Compound  System  Method  Remark  Bi magnetic moment at the saddle point of the easiest hop [μ_B]  Minimum Bi–neighbour separation at the saddle point of the most facile hop [Å]
interstitial Bi in amorphous Ti37Al27C36  relaxation started from the biggest holes in the network, averaged over sites  r²SCAN  a learned potential made the glass  0  2.63